Simulation summary

MACE-MPA-0+D3(BJ) (machine-learned potential) run on trigonal Cd6S2Se3Te (P3m1), neutral native selenium interstitial, relative to the pure elements, supercell of 48 atoms finished: ΔEf = 1.13 eV
DFT-r2SCAN run on Ti2Rh9Cu (P4/mmm), neutral H interstitial, 48-atom cell, from the pure elements finished: ΔEf = -0.05 eV
DFT-HSE06 run on Sr2Zn5Sn3 (P4mm), neutral Sn-on-Zn antisite (next to 2 Sn and 2 Zn), 30-atom cell, from the pure elements (remark: doubtful: it includes the strain energy of another functional's geometry) finished: ΔEf = 0.23 eV
r2SCAN+rVV10 run on triclinic BaAg2GeSSe3 (P1), neutral selenium on the sulfur site, relative to the pure elements, supercell of 32 atoms (remark: doubtful: it includes the strain energy of another functional's geometry) finished: ΔEf = 0.25 eV
DFT-PBEsol run on rhombohedral MgCdZn4S6 (magnesium cadmium zinc sulfide) (R3m), neutral zinc on the cadmium site, relative to the pure elements, supercell of 48 atoms finished: ΔEf = -0.51 eV
DFT-HSE06 run on monoclinic CaNi4Al8 intermetallic (C2/m), neutral vacancy on the aluminum sublattice (14-fold site), relative to the pure elements, supercell of 26 atoms (remark: doubtful: it includes the strain energy of another functional's geometry) finished: ΔEf = 1.90 eV
DFT (LDA) run on tetragonal ordered In0.8Ga0.2As0.4Sb0.6 (I-4m2), neutral indium on the antimony site (site 1 of 2), relative to the pure elements, supercell of 30 atoms (remark: doubtful: it includes the strain energy of another functional's geometry) finished: ΔEf = 1.30 eV
PET-OMat-S (machine-learned potential) run on tetragonal Ti2WIn intermetallic (P4/mmm), neutral titanium on the indium site, relative to the pure elements, supercell of 32 atoms finished: ΔEf = 0.90 eV
DFT-PBEsol run on monoclinic ordered Hf0.5Zr0.5GeO4 (Pm), neutral germanium on the hafnium site, relative to the pure elements, supercell of 48 atoms (remark: doubtful: two programs disagree under PBEsol) finished: ΔEf = 5.57 eV
DFT-r2SCAN run on Hf5Pt3 (I4/mcm), neutral Pt vacancy (8-fold site), 32-atom cell, Hf-rich finished: ΔEf = 2.40 eV
optB88-vdW run on orthorhombic V13Pd3 intermetallic (Amm2), neutral vacancy on the vanadium sublattice (site 1 of 7), supercell of 32 atoms, under vanadium-rich conditions (remark: doubtful: it includes the strain energy of another functional's geometry) finished: ΔEf = 2.24 eV
r2SCAN+D3(BJ) run on trigonal ZrNbTe4 (zirconium niobium telluride) (P-3m1), neutral vacancy on the zirconium sublattice, relative to the pure elements, supercell of 24 atoms finished: ΔEf = 5.00 eV
DFT-PBEsol run on tetragonal MgAuCu2 intermetallic (P4/mmm), neutral vacancy on the copper sublattice, relative to the pure elements, supercell of 32 atoms finished: ΔEf = 0.55 eV
PET-OMat-S (machine-learned potential) run on Sc4SbTe3 (Cmmm), neutral Sc vacancy (next to 1 Sb and 5 Te), 32-atom cell, from the pure elements finished: ΔEf = 0.21 eV
PET-OMAD-S+D3(BJ) (machine-learned potential) run on monoclinic YSc4GaN6 (yttrium scandium gallium nitride) (P2/m), neutral vacancy on the nitrogen sublattice (site 1 of 4), relative to the pure elements, supercell of 24 atoms finished: ΔEf = 3.03 eV
DFT-HSE06 run on monoclinic La6RhP2S3 (C2/m), neutral vacancy on the phosphorus sublattice, relative to the pure elements, supercell of 36 atoms (remark: doubtful: it includes the strain energy of another functional's geometry) finished: ΔEf = 4.15 eV
DFT-PBEsol run on hexagonal Mg14GaSn intermetallic (P-6m2), neutral vacancy on the magnesium sublattice (next to 1 Ga, 10 Mg and 1 Sn), relative to the pure elements, supercell of 32 atoms finished: ΔEf = 0.75 eV
DFT-r2SCAN run on orthorhombic Mg6Ga5Al intermetallic (Immm), neutral vacancy on the gallium sublattice (site 3 of 3), relative to the pure elements, supercell of 36 atoms finished: ΔEf = 1.01 eV
DFT-PBEsol run on orthorhombic TaW6Mo intermetallic (Cmmm), neutral vacancy on the tantalum sublattice, relative to the pure elements, supercell of 32 atoms finished: ΔEf = 4.27 eV
DFT-HSE06 run on LiTaRuSi (F-43m), neutral Si vacancy, 32-atom cell, from the pure elements (remark: doubtful: it includes the strain energy of another functional's geometry) finished: ΔEf = 5.68 eV
PET-OMat-S (machine-learned potential) run on trigonal In6P4AsSb (P3m1), neutral vacancy on the indium sublattice (site 1 of 6), relative to the pure elements, supercell of 36 atoms finished: ΔEf = 3.64 eV
DFT-r2SCAN run on YHfSb (P4/nmm), neutral H interstitial, 24-atom cell, from the pure elements finished: ΔEf = -0.70 eV
r2SCAN+rVV10 run on monoclinic ordered PtS0.25SeTe0.75 (Cm), neutral sulfur on the platinum site (next to 5 Se and 1 Te), relative to the pure elements, supercell of 24 atoms finished: ΔEf = 2.08 eV
optB88-vdW run on rhombohedral Ta4Mo3 intermetallic (R-3m), neutral molybdenum on the tantalum site (site 2 of 2), supercell of 28 atoms, under molybdenum-rich conditions (remark: doubtful: it includes the strain energy of another functional's geometry) finished: ΔEf = -0.13 eV
DFT-HSE06 run on trigonal Hf3MoC2Si2 (P3m1), neutral vacancy on the carbon sublattice (next to 3 Hf and 3 Mo), relative to the pure elements, supercell of 32 atoms (remark: doubtful: it includes the strain energy of another functional's geometry) finished: ΔEf = 1.90 eV
optB88-vdW run on orthorhombic Ti3InO (titanium indium oxide) (Cmcm), neutral vacancy on the oxygen sublattice, relative to the pure elements, supercell of 30 atoms (remark: doubtful: it includes the strain energy of another functional's geometry) finished: ΔEf = 6.54 eV
DFT-PBEsol run on monoclinic K3AlO3 (potassium aluminum oxide) (C2/m), neutral vacancy on the potassium sublattice (site 2 of 3), relative to the pure elements, supercell of 28 atoms finished: ΔEf = 3.07 eV
DFT-r2SCAN run on tetragonal HfCoIn5 intermetallic (P4/mmm), neutral cobalt on the indium site (12-fold site), relative to the pure elements, supercell of 28 atoms finished: ΔEf = 0.02 eV
DFT (LDA) run on Ca2Ag3AlSn4 (P-4m2), neutral Ag interstitial, 30-atom cell, from the pure elements (remark: doubtful: it includes the strain energy of another functional's geometry) finished: ΔEf = 0.94 eV
PET-MAD-S 1.6 (machine-learned potential) run on tetragonal Sc2IrAl intermetallic (P4/mmm), neutral vacancy on the scandium sublattice, relative to the pure elements, supercell of 32 atoms finished: ΔEf = 2.56 eV
DFT-PBEsol run on tetragonal Sr2MgGa3Sn4 intermetallic (P-4m2), neutral vacancy on the tin sublattice (site 3 of 3), relative to the pure elements, supercell of 30 atoms (remark: doubtful: a label or description may not fit the structure that was computed) finished: ΔEf = 0.59 eV
r2SCAN+D4 run on orthorhombic Ga6NP5 (C222), neutral native phosphorus interstitial, relative to the pure elements, supercell of 24 atoms finished: ΔEf = 2.67 eV